Cs$_2$YbCuCl$_6$ (space group Fm$\bar{3}$m) by r²SCAN+rVV10 -> Yb atomic magnetic moment μ(Yb) 0.61 Bohr magnetons, Cu atomic magnetic moment μ(Cu) 0.28 Bohr magnetons
ordered Ba$_{0.5}$Sr$_{0.5}$Ga$_2$ (space group P6/mmm) by r²SCAN -> unscreened plasma frequency 3.35 eV, rms Fermi velocity ⟨v_F²⟩^(1/2) 4.84 ×10⁵ m/s, λ × ρ$_0$ 23.6 ×10⁻¹⁶ Ω m², lowest Drude plasma frequency 1.78 eV, maximum plasma frequency 3.91 eV, product of bulk resistivity and mean free path (ρ$_{0λ}$) along the optimal axis 17.9 ×10⁻¹⁶ Ω m²
Ca$_2$Rh$_2$Cu (space group Immm) by r²SCAN -> net magnetic moment μ 0.0 μB/atom
Rb$_2$CuPdF$_6$ (space group I4/mmm) by r²SCAN -> ab-plane effective electron mass 2.0 m_0, c-axis electron effective mass 8.4 m_0